crystal, symmetry, case, method, remark, result
the gas-phase dissociation GeCl(NH2)3⁻ → Ge(NH2)3 + Cl⁻, -, -, ωB97M-V//ωB97X-D3(BJ), not checked against measurements, dissociation energy at 0 K 0.77 eV
F on O's site in amorphous InGaZnO4 of low density (5.53 g/cm³), -, "at an O site originally bonded to Zn at 1.96 Å, In at 2.05 Å, In at 2.07 Å, Fermi level at the conduction band minimum, against ½F2 and ½O2", DD-PBE0, "a learned potential made the glass; not checked against measurements; one site in one model; the ion has left its site, so it's more like an interstitial near a neutral vacancy", formation energy of the defect in the -1 charge state -1.14 eV
β-Ga2O3(010) prehydroxylated to 5.8 terminal and 5.8 bridging OH per nm² and then modified by exchanging 5.8 OH per nm² for F, -, cell area 1.37 nm², RPBE//r2SCAN+rVV10, -, "ΔV_vac relative to the unmodified surface, referenced to the bulk-like potential in the slab interior 1.39 eV"
the gas-phase dissociative ionization e⁻ + GeF3Br → GeF2Br + F⁺ + 2 e⁻, -, -, CCSD(T)//ωB97X-D3(BJ), not checked against measurements, thermodynamic threshold energy at 0 K 22.64 eV
amorphous TiO2 surface with an OH density of 4.1 nm⁻², -, "reaction [C4H9S]* + Ru(EtCp)2 → EtCp* + [C4H9S]Ru(EtCp) (Ru(EtCp)2 = bis(ethylcyclopentadienyl)ruthenium) at a full inhibitor layer of butanethiol (bound by BuSH + OH* → C4H9S* + H2O; 2.7 per nm²), less one molecule per cell,, at a gas pressure of 10 Pa, in a 1.46 nm² simulation cell", transition-state theory on HSE06-D3(BJ)//r2SCAN+rVV10, "not checked against measurements; a higher saddle may lie on the way; from a constrained structure, not a true saddle; one patch of a glass that a learned potential made; the constraint may raise the top; the products lie above the transition state; with estimated vibrations", Arrhenius activation energy of the surface reaction starting from the adsorbed state at 250 °C 2.28 eV; log10 of the forward rate constant from the adsorbed state (s⁻¹) at 250 °C -9.2; log10 of the reactive sticking coefficient at 250 °C -19.4
the reaction CH3O* → HCHO* + H* on Si-terminated TaSi2(10-12), -, -, RPBE//rev-vdW-DF2, -, activation barrier relative to the adsorbed reactant 1.63 eV
rocksalt-structured AlN with substitutional B at a cation fraction of 16.7%, -, "zero pressure, one Al40B8N48 SQS", r2SCAN+rVV10, this method missed its lab check, energy above the wurtzite phase 401.3 meV per formula unit
β-Si3N4(0001) with 6.0 surface OH and 6.0 surface NH species per square nanometre, -, "reaction O-H* + HfCl4 → O-HfCl3* + HCl (first ligand exchange), surface supercell of 1.50 nm²", r2SCAN+rVV10, -, Hf-O bond length of the newly formed bond in the product 2.02 Å
IrO(CH2CHCH2)/Ir(211), -, -, optB88-vdW//rev-vdW-DF2, the same calculation in rev-vdW-DF2 missed its lab check, "E_f (vs. Ir(s), CH4(g), H2O(g), H2(g)) 2.01 eV"
"unsaturated Si bond on an Si atom bonded to one Ge, one O and one Si near the interface of HfO2/SiO2 on Si0.75Ge0.25(001) with the in-plane lattice constant of Si", -, "0.6 Å into the Si0.75Ge0.25 from interface 1, the upper (001) face of Si0.75Ge0.25 against SiO2, total charge 0, reaction: Si-H + HCl → Si-Cl + H2", HISS + transition-state theory with a kT/h prefactor, one path at one site in one model; not checked against measurements, "log10 k_f (k_f in s⁻¹, ZPE-corrected) at 125 °C -21.4; log10 k_f (k_f in s⁻¹, ZPE-corrected) at 400 °C -7.1; log10 of the ZPE-corrected reverse rate constant in s⁻¹ at 125 °C -15.4; log10 of the ZPE-corrected reverse rate constant in s⁻¹ at 400 °C -3.6"
a free-standing (-111) film of 5 cation layers cut from monoclinic (P21/c) ZrO2, -, with 1 HCl taken up on each face per 44 Å² cell, r2SCAN+rVV10, not checked against measurements, in-plane surface stress τ in the direction of the 6.76 Å cell vector (positive in tension) 2.55 N/m; surface stress perpendicular to the 6.76 Å cell edge (tensile positive) 2.15 N/m; magnitude of the surface shear stress along the 6.76 Å cell edge 0.49 N/m
wurtzite gallium mononitride, "P6_3mc, #186", phosphorus interstitial, r²SCAN, -, "nearest-neighbour P–N distance, charge state +3 1.74 Å; nearest-neighbour P–N distance, charge state +1 1.71 Å; nearest-neighbour P–N distance, charge state 0 1.62 Å; nearest-neighbour P–N distance, charge state -1 1.68 Å"